DFT results

compound, space group, system, theory, IPA optical dielectric constant including spin-orbit interaction
Rb2GeTeO6, "R3, rhombohedral", "gap: HSE06, wavelength: 589, thickness: 500", "PBE with spin-orbit coupling, by independent particles and with the shift to HSE06's gap", 3.22